Calculated properties

a dielectric-dependent hybrid + spin-orbit coupling predicts that the interface of K₀.₅Ag₀.₅TaO₃ with K₀.₅Na₀.₅TaO₃, (001) orientation, at the in-plane lattice constant of KTaO₃ (remark: this method failed a lab check: barrier for electrons) has a barrier height for electrons going from K₀.₅Ag₀.₅TaO₃ to K₀.₅Na₀.₅TaO₃ of 0.028 eV.
r2SCAN with HSE06 band edges predicts that TaRh₃ deposited on 4H-SiC (000-1) (remark: this method failed its lab check) has an n-SBH of 0.90 eV and a p-SBH of 2.24 eV.
r2SCAN gives TiGa₃ deposited on indium phosphide (001) an interface energy per unit area of 0.59 J m-2.
r2SCAN+rVV10 gives Cmcm TaB(010) on F-43m ZnTe(110) (remark: this method failed a lab check: work of separation) an interfacial work of separation of 2.42 J m-2.
r2SCAN+rVV10 gives magnesium (0001) on antifluorite-type sodium oxide (111) (remark: this method failed its lab check) an interfacial work of separation of 0.29 J m-2, a Wad (capped at 2γ_metal) of 0.29 J m-2 and a contact angle (CA) of 125 deg.
r2SCAN+rVV10 predicts that Pm-3m TbZn(100) on R-3c ZnCO3(10-14) has a shortest distance across the interface of 2.25 Å and an interfacial dipole energy of -0.63 eV.
HSE06 + spin-orbit coupling predicts that the interface of Al₀.₈₁₂₅Ga₀.₁₈₇₅P with GaAs₀.₃₇₅P₀.₆₂₅, (001) orientation, at the in-plane lattice constant of GaP has a barrier height for electrons going from Al₀.₈₁₂₅Ga₀.₁₈₇₅P to GaAs₀.₃₇₅P₀.₆₂₅ of 0.479 eV, a barrier height for holes going from Al₀.₈₁₂₅Ga₀.₁₈₇₅P to GaAs₀.₃₇₅P₀.₆₂₅ of -0.798 eV, a calculated band gap Eg of Al₀.₈₁₂₅Ga₀.₁₈₇₅P of 2.208 eV and a calculated band gap Eg of GaAs₀.₃₇₅P₀.₆₂₅ of 1.890 eV.
r2SCAN+rVV10 with HSE06 band edges predicts that tetragonal magnesium hydride (100) covered by orthorhombic AuSn₄ (010) (remark: this method failed a lab check: a barrier's change between two metals on one substrate) has an n-SBH of 1.50 eV and a p-SBH of 3.38 eV.
r2SCAN+rVV10 with HSE06 band edges gives the spinel magnesium scandium sulfide (110)/cubic cadmium selenide (110) heterojunction a barrier height for holes going from MgSc₂S₄ to CdSe of -0.27 eV and a barrier height for electrons going from CdSe to MgSc₂S₄ of 0.95 eV.
a dielectric-dependent hybrid + spin-orbit coupling gives LaScO3/La0.5Bi0.5GaO3 on KNbO3(001) (remark: this method failed a lab check: barrier for electrons) a barrier height for electrons going from LaScO₃ to La₀.₅Bi₀.₅GaO₃ of -1.462 eV.
r2SCAN+rVV10 predicts that P63/mmc Cr2AlC(0001) on P63/mmc MnAs(10-10) has a shortest distance across the interface of 2.34 Å.
r2SCAN+rVV10 gives an orthorhombic YGe₃ (001)/β-MoTe₂ (001) junction an interfacial work of separation of 0.56 J m-2, a shortest distance across the interface of 2.90 Å and a V_CPD of -0.57 eV.
r2SCAN+rVV10 gives I-4 Ni3P(100) on P21/c Co2Al9(001) an interfacial work of separation of 3.58 J m-2, a shortest distance across the interface of 2.18 Å and a V_CPD of 0.34 eV.
r2SCAN+rVV10 predicts that platinum (111) on monoclinic tungsten trioxide-type tungsten trioxide (001) has an interlayer distance at the interface of 1.95 Å.
r2SCAN with HSE06 band edges predicts that Nb₂Se deposited on SiGe (110) (remark: this method failed its lab check) has an n-SBH of 0.41 eV and a p-SBH of 0.62 eV.
HSE06 + spin-orbit coupling predicts that In0.0625Al0.5Ga0.4375N/GaN on GaN(0001) (remark: this method failed a lab check: barrier for holes) has a barrier height for holes going from In₀.₀₆₂₅Al₀.₅Ga₀.₄₃₇₅N to GaN of -0.217 eV.
r2SCAN with HSE06 band edges gives YNi₃ deposited on aluminum nitride (000-1) (remark: this method failed its lab check) an n-SBH of 2.62 eV and a p-SBH of 2.98 eV.
r2SCAN+rVV10 predicts that a monoclinic lanthanum tantalate (100)/rutile cobalt(II) fluoride (100) junction has an interfacial work of separation of 0.99 J m-2, a shortest distance across the interface of 1.95 Å and an interfacial dipole energy of -0.88 eV.
r2SCAN+rVV10 gives a tetragonal AlInAs₂ (112) [zincblende (110)]/hexagonal tungsten disulfide (0001) junction an interfacial work of separation of 0.24 J m-2, a shortest distance across the interface of 3.29 Å and an interfacial dipole energy of -0.03 eV.
r2SCAN gives a-ZrO₂ with a largely disordered LaY metal gate, with 7 interfacial O atoms per nm² (remark: a learned potential made the glass) a work function of the separated electrode of 2.831 eV.
r2SCAN+rVV10 predicts that Pm-3m NiAl(110) on F-43m TiCoSb(110) has a shortest distance across the interface of 2.46 Å and an interfacial dipole energy of 1.14 eV.
r2SCAN+rVV10 gives a trigonal tellurium (10-10)/silicon carbide (110) [F-43m] junction an interfacial work of separation of 1.53 J m-2, a shortest distance across the interface of 2.22 Å and an interfacial dipole energy of -0.24 eV.
r2SCAN gives amorphous Y2O3 on 4H-SiC (remark: a learned potential made the glass) a density of the dielectric of 4.997 g cm⁻³ and an ε∞ of the gate dielectric of 3.810.
r2SCAN predicts that a-Al₂O₃ with a crystalline Ti₃MoN₄ metal gate, with 7 interfacial O atoms per nm² (remark: a learned potential made the glass) has a work function of the separated electrode of 6.101 eV.
r2SCAN+rVV10 predicts that a trigonal platinum diselenide (0001)/orthorhombic Ag₂GeS₃ (010) junction (remark: this method failed a lab check: work of separation) has an interfacial work of separation of 0.42 J m-2.
a dielectric-dependent hybrid + spin-orbit coupling gives the interface of lead hafnate with Sr₀.₅Ca₀.₅Zr₀.₅Ti₀.₅O₃, (001) orientation, at the in-plane lattice constant of SrZr₀.₇₅Ti₀.₂₅O₃ a barrier height for holes going from PbHfO₃ to Sr₀.₅Ca₀.₅Zr₀.₅Ti₀.₅O₃ of 1.071 eV, a calculated band gap Eg of PbHfO₃ of 3.499 eV and a calculated band gap Eg of Sr₀.₅Ca₀.₅Zr₀.₅Ti₀.₅O₃ of 4.620 eV.
r2SCAN+rVV10 gives I41/amd MoB(001) on R-3m SrNiF6(11-20) a shortest distance across the interface of 1.35 Å and an interfacial dipole energy of -2.84 eV.
r2SCAN+rVV10 gives YCI (2L) a work of adhesion of 0.243 J m-2, a ks of 9.3 GPa/nm and an interlayer distance between facing atomic planes of 3.506 Å.
r2SCAN+rVV10 predicts that a monoclinic zirconia (110)/hexagonal titanium (10-10) junction, which rearranged (remark: an idealized interface; this method failed its lab check) has an ion-clamped inverse interfacial capacitance Ci⁻¹ of -1.7 m²/F and an additional equivalent oxide thickness (EOT) with clamped ions of -0.6 Å.
r2SCAN+rVV10 with HSE06 band edges gives the rhombohedral alumina (0001)/cubic copper(I) bromide (111)A heterojunction a barrier height for holes going from Al₂O₃ to CuBr of -0.84 eV and a barrier height for electrons going from CuBr to Al₂O₃ of 5.16 eV.
r2SCAN+rVV10 with HSE06 band edges predicts that monolayer HfSe2 on HfSiS (remark: this method failed a lab check: a barrier's change between two contacts, against spectra) has an n-SBH of 0.251 eV and a p-SBH of 0.885 eV.
r2SCAN+rVV10 with HSE06 band edges gives the cubic cadmium selenide (110)/zinc-blende zinc telluride (110) heterojunction a barrier height for holes going from CdSe to ZnTe of -0.82 eV. When the interface of ZnTe with CdSe (zincblende) is measured, the valence band offset is 0.64 eV (in size, film, type II alignment, x-ray photoelectron spectroscopy).